Computed values

Crystal & System & Theory & Remark & Bader atomic charge of the reacting hafnium atom in the transition-state structure [e] & Bader atomic charge of the reacting fluorine atom in the transition-state structure [e] & Bader atomic charge of the reacting aluminum atom in the transition-state structure [e] & Bader atomic charge of the reacting carbon atom in the transition-state structure [e] \\
\hline
non-crystalline HfO2 with 6.7 F atoms per square nanometre & ligand transfer F* + Al(CH3)3 → CH3* + AlF(CH3)2, which hands CH3 to a top Hf atom (originally bonded to 5 F and 1 O), 1.19 nm² cell & r²SCAN+rVV10 & one patch of a glass that a learned potential made; the surface is metastable, as it has a lower form & 2.75 & -0.86 & 2.48 & -0.56 \\